First-principles data

With SevenNet-l3i5+D3(BJ) (machine-learned potential), we obtain for CaPbHfTiO6 in I-4 a maximum zone-centre phonon frequency ω_max of the modelled cell of 798.5 cm-1.
With DFT-PBEsol, we obtain for Pb3Sn3S3Te2Se in Cm a maximum zone-centre phonon frequency ω_max of the modelled cell of 172.0 cm-1 and a mixing enthalpy with respect to R3m PbSnSSe and R3m PbSnSTe of 6.063 meV per atom.
Calculations on hafnium tin oxide (HfSnO4) in I41/amd with DFT-r2SCAN yield a maximum zone-centre phonon frequency ω_max of the modelled cell of 868.3 cm-1.
Calculations on SnPbGe2Se4 in Pm with r2SCAN+rVV10 yield a maximum zone-centre phonon frequency ω_max of the modelled cell of 214.6 cm-1.
Calculations on aluminum arsenide (AlAs) with PET-OMAD-S (machine-learned potential) yield a maximum zone-centre phonon frequency ω_max of the modelled cell of 374.2 cm-1.
With MACE-MPA-0 (machine-learned potential), we obtain for Zn2SO in P-4m2 a maximum zone-centre phonon frequency ω_max of the modelled cell of 389.0 cm-1 and a mixing enthalpy with respect to F-43m ZnO and F-43m ZnS of 90.03 meV per atom.
With DFT-PBE, we obtain for Na2LiN3O6 in Imm2 a maximum zone-centre phonon frequency ω_max of the modelled cell of 1318 cm-1.
With DFT-PBE, we obtain for ordered KTa0.5Nb0.5O3 in Imm2 a maximum zone-centre phonon frequency ω_max of the modelled cell of 873.0 cm-1 and a mixing enthalpy with respect to Amm2 KNbO3 and Amm2 KTaO3 of 3.147 meV per atom.
Calculations on YAlScGaN4 in Cm with DFT-r2SCAN yield a maximum zone-centre phonon frequency ω_max of the modelled cell of 720.5 cm-1 and a mixing enthalpy with respect to Cm Y2ScGaN4 and Cm Al2ScGaN4 of 70.09 meV per atom.
With DFT-PBEsol, we obtain for Pb2ZrTiO6 in Fm-3m a maximum zone-centre phonon frequency ω_max of the modelled cell of 821.5 cm-1.
With DFT-PBE, we obtain for ordered In0.25Ga0.5Al0.25Sb0.75As0.25 in Cm a maximum zone-centre phonon frequency ω_max of the modelled cell of 313.3 cm-1 and a mixing enthalpy with respect to Cm InGa2AlSb4 and Cm InGa2AlAs4 of 33.19 meV per atom.
Calculations on SrPbTiSnO6 in R3m with MACE-MPA-0 (machine-learned potential) yield a maximum zone-centre phonon frequency ω_max of the modelled cell of 738.2 cm-1.
Calculations on Pb3SnTeS3 in P4/mmm with MACE-MPA-0 (machine-learned potential) yield a maximum zone-centre phonon frequency ω_max of the modelled cell of 208.2 cm-1.
Calculations on K2WBr2Cl4 in I4/mmm with SevenNet-l3i5 (machine-learned potential) yield a maximum zone-centre phonon frequency ω_max of the modelled cell of 305.0 cm-1.
With DFT-PBE, we obtain for ordered Mg0.75Zn0.25O in Pm-3m a maximum zone-centre phonon frequency ω_max of the modelled cell of 499.5 cm-1 and a mixing enthalpy with respect to Fm-3m MgO and Fm-3m ZnO of -4.715 meV per atom.
Calculations on 3R-WSe2 in R3m with rev-vdW-DF2 yield a maximum zone-centre phonon frequency ω_max of the modelled cell of 297.4 cm-1.
With MACE-MPA-0 (machine-learned potential), we obtain for Sr3ZrHfTiO9 in Amm2 a maximum zone-centre phonon frequency ω_max of the modelled cell of 822.4 cm-1.
With r2SCAN+D4, we obtain for ordered Na0.75Li0.25F in Pm-3m a maximum zone-centre phonon frequency ω_max of the modelled cell of 351.9 cm-1.
Calculations on TiC2O6 in C222 with DFT-PBEsol yield a maximum zone-centre phonon frequency ω_max of the modelled cell of 1228 cm-1 and a hole eff. mass (directional harmonic avg.) of 1.967 m₀.
Calculations on titanium platinum silicide (TiPtSi) in F-43m with DFT-r2SCAN yield a maximum zone-centre phonon frequency ω_max of the modelled cell of 373.3 cm-1.
With MACE-MPA-0 (machine-learned potential), we obtain for GeHf2O6 in C222 a maximum zone-centre phonon frequency ω_max of the modelled cell of 894.0 cm-1.
With DFT-r2SCAN, we obtain for zinc-blende GaN a maximum zone-centre phonon frequency ω_max of the modelled cell of 688.3 cm-1.
With SevenNet-0 (machine-learned potential), we obtain for MgSn3PbSe3Te2 in Cm a maximum zone-centre phonon frequency ω_max of the modelled cell of 203.4 cm-1.
Calculations on zinc-blende Si0.5Ge0.5 with PET-OMat-S (machine-learned potential) yield a maximum zone-centre phonon frequency ω_max of the modelled cell of 398.9 cm-1.